PBEsol on HSE06 geometries predicts that B on Ga's site next to B on Ga's site in wurtzite GaN in P63mc (charge +1, spin 1/2, about C1 symmetry, nucleus: Ga with 4 N at 1.94 to 2.00 Å, 3.26 Å from the atom with the most spin) (remark: the isotropic part lacks core polarization) has an isotropic hyperfine parameter a(⁶⁹Ga) of -12.8 MHz and a ⁶⁹Ga anisotropic hyperfine parameter b (A∥ = a + 2b) of 0.59 MHz.